First-principles data

With rev-vdW-DF2, we obtain for Ru(10-15) with adsorbed Al(CH₃)₂ (remark: some starts fell apart, so it may be short-lived) a net Bader charge of the adsorbate of 0.80 e, a ΔΦ_ads at an area of 1.35 nm² per adsorbate of -0.45 eV and a top harmonic vibrational frequency of the adsorbed species of 2992 1/cm.

With rev-vdW-DF2, we obtain for Mo(321) with adsorbed CH₂CCH a net Bader charge of the adsorbate of -1.43 e, a ΔΦ_ads at an area of 1.11 nm² per adsorbate of -0.17 eV and a top harmonic vibrational frequency of the adsorbed species of 2947 1/cm.

With r2SCAN+rVV10, we obtain for AlMe2(OiPr) adsorbed on α-cristobalite SiO2(101) with 2.4 OSiMe3 and 2.4 OH per nm² (coverage 0.61 per nm², intact) (remark: distant slab atoms move, so it may depend on the cell's size; one of several forms of this termination) a net Bader charge of the adsorbate of 0.06 e and an adsorbate-induced shift of the vacuum level of 0.40 eV.